First-principles data

PBEsol run on Sr3ZnMg3Si2 (P-62m) finished: DOS within ~0.2 eV of E_F = 0.771 states/eV per atom, VRH shear modulus G = 25.32 GPa, aggregate Young's modulus Y (VRH) = 63.20 GPa, c11 = 68.42 GPa, c12 = 26.08 GPa, c13 = 30.84 GPa
PBEsol run on YHfB₄ (Immm) finished: DOS within ~0.2 eV of E_F = 0.201 states/eV per atom, VRH shear modulus G = 209.4 GPa, aggregate Young's modulus Y (VRH) = 474.1 GPa, unscreened plasma energy averaged over polarisation directions = 5.266 eV, ⟨ρλ⟩ (orientational average) = 13.25 10⁻¹⁶ Ω m², Hill-averaged Poisson ratio = 0.132
rMS-RPBEl run on Y₄Ru₃In (P4/mmm) finished: DOS within ~0.2 eV of E_F = 0.572 states/eV per atom
HSE12s run on ReSi (P213) finished: DOS within ~0.2 eV of E_F = 0.492 states/eV per atom
EV93 run on CuSiS₃ (C2/m) finished: DOS within ~0.2 eV of E_F = 0.428 states/eV per atom, spin polarization P close to the Fermi level = -46.32 %, highest spin magnetic moment among all atomic sites = 0.282 Bohr magnetons
HSEsol run on CaCd2PdPt (Cmcm) (remark: doubtful) finished: DOS within ~0.2 eV of E_F = 0.268 states/eV per atom
PBEsol run on SnGe₈C (R3m) finished: DOS within ~0.2 eV of E_F = 0.104 states/eV per atom
PBEsol+D3 run on CaMg2Ag2 (I4/mmm), +1% biaxial strain in the (100) plane finished: DOS within ~0.2 eV of E_F = 0.495 states/eV per atom
r²SCAN+SOC run on TaNbVN₃ (Cm) finished: DOS within ~0.2 eV of E_F = 0.077 states/eV per atom
LDA (VWN) run on Ti5Rh4Al (P4/mmm) finished: DOS within ~0.2 eV of E_F = 1.187 states/eV per atom
HSE06 run on SrIrZn (P-6m2) finished: DOS within ~0.2 eV of E_F = 0.295 states/eV per atom, ⟨v_F⟩ = 8.084 10⁵ m/s, VRH shear modulus G = 27.84 GPa, aggregate Young's modulus Y (VRH) = 73.53 GPa, c11 = 136.4 GPa, c12 = 85.12 GPa
HSEsol run on Ti₂NbRh₃ (P4/mmm) finished: DOS within ~0.2 eV of E_F = 0.691 states/eV per atom